Simulation summary

formula; symmetry; case; theory; Bader charge of the N atom (defect charge 0) [e]
ordered AlSb0.5As0.5; P-4m2; N at the Sb position (NSb), an ordered alloy; r²SCAN+rVV10; -2.46